First-principles data

Within r²SCAN+rVV10, melt-quenched amorphous hafnium zirconium silicon oxide (Hf₀.₇₇Zr₀.₁₅Si₀.₀₈O₂) (remark: a learned potential made the glass) is found to have a mass density (ρ) of 8.271 g cm⁻³, a Young modulus of 139 GPa, an average cation coordination of 6.25, a mean bond length of 2.084 Å and a formation energy E_f of -3.65 eV/atom.

melt-quenched amorphous Ge–Si–Se–S (15 at.% Ge, 19 at.% Si, 54 at.% Se and 12 at.% S) was studied in r²SCAN+rVV10 (remark: a learned potential made the glass), where its mass density (ρ) equals 3.381 g cm⁻³, its Young modulus equals 14.0 GPa, its average CN equals 2.66, its mean bond length equals 2.302 Å and its formation energy E_f equals -0.354 eV/atom.

Within r²SCAN+rVV10, melt-quenched amorphous Ge–As–Sb–Te (16 at.% Ge, 19 at.% As, 22 at.% Sb and 43 at.% Te) (remark: a learned potential made the glass) is found to have a mass density (ρ) of 5.621 g cm⁻³, a Young modulus of 24.9 GPa, an average CN of 2.81, a mean bond length of 2.720 Å and a formation energy E_f of 0.0550 eV/atom.

Within r²SCAN+rVV10, amorphous Sn64In31Ga5 oxide (remark: a learned potential made the glass) is found to have a mass density (ρ) of 6.602 g cm⁻³, a Young modulus of 121 GPa, an average cation coordination of 5.75, a mean bond length of 2.088 Å and a formation energy E_f of -1.77 eV/atom.

Within r²SCAN+rVV10, amorphous Zn69Ga26Sn5 oxide (remark: a learned potential made the glass) is found to have a mass density (ρ) of 5.502 g cm⁻³, a Young modulus of 93.5 GPa, an average cation coordination of 4.32, a mean bond length of 1.961 Å and a formation energy E_f of -1.69 eV/atom.

Within r²SCAN+rVV10, melt-quenched amorphous GeSbTe (atomic ratio Ge:Sb:Te = 40:30:30) (remark: a learned potential made the glass) is found to have a mass density (ρ) of 5.711 g cm⁻³, a Young modulus of 35.9 GPa, an average CN of 3.20, a mean bond length of 2.703 Å and a formation energy E_f of 0.100 eV/atom.

Within r²SCAN+rVV10, melt-quenched amorphous BiWTeOx (Bi:W:Te = 46:40:14) (remark: a learned potential made the glass) is found to have a mass density (ρ) of 7.014 g cm⁻³, a Young modulus of 39.7 GPa, an average cation coordination of 5.29, a mean bond length of 2.115 Å and a formation energy E_f of -1.80 eV/atom.

Within r2SCAN, a-Fe–Zr–Y–B (59 at.% Fe, 19 at.% Zr, 8 at.% Y and 14 at.% B) (remark: a learned potential made the glass) is found to have a mass density (ρ) of 6.729 g cm⁻³, an average CN of 11.7, a mean bond length of 2.713 Å and a formation energy E_f of 0.0155 eV/atom.

Within r²SCAN+rVV10, melt-quenched amorphous BMgZrOx (B:Mg:Zr = 60:22:18) (remark: a learned potential made the glass) is found to have a mass density (ρ) of 3.095 g cm⁻³, a Young modulus of 78.7 GPa, an average cation coordination of 4.21, a mean bond length of 1.776 Å and a formation energy E_f of -2.86 eV/atom.

Within r²SCAN+rVV10, melt-quenched amorphous SrAlSiOx (Sr:Al:Si = 40:30:30) (remark: a learned potential made the glass) is found to have a mass density (ρ) of 3.494 g cm⁻³, a Young modulus of 69.6 GPa, an average cation coordination of 5.14, a mean bond length of 2.165 Å and a formation energy E_f of -3.23 eV/atom.

Within r2SCAN, a-Fe–Ta–B (73 at.% Fe, 7 at.% Ta and 20 at.% B) (remark: a learned potential made the glass) is found to have a mass density (ρ) of 8.412 g cm⁻³, an average CN of 12.2, a mean bond length of 2.499 Å and a formation energy E_f of 0.0223 eV/atom.

Within r²SCAN+rVV10, melt-quenched amorphous LaHfOx (La:Hf = 71:29) (remark: a learned potential made the glass) is found to have a mass density (ρ) of 7.015 g cm⁻³, a Young modulus of 84.7 GPa, an average cation coordination of 6.42, a mean bond length of 2.371 Å and a formation energy E_f of -3.72 eV/atom.